First-principles data

Q: What does DFT-HSE06 give for interstitial Ti in cubic BAs (space group F-43m) (remark: a lower state may be missing; this method missed its lab check)?
A: The minimum stable charge state is -1 e.

Task: estimate the DD-RSH-CAM result for substitutional Cu on the Zr site in monoclinic zirconium oxide (remark: a further charge may be stable; this method missed its lab check).
Answer: minimum stable charge state -3 e

Task: estimate the DFT-HSE06 result for Be on W's site in 2H-WS2 (space group P63/mmc) (remark: a lower state may be missing).
Answer: minimum stable charge state -2 e

Q: What does DFT-HSE06 give for substitutional Rh on the Si site in β-trisilicon tetranitride (remark: the carriers may be the host's own; a charge may not be stable; a further charge may be stable)?
A: The minimum stable charge state is -5 e.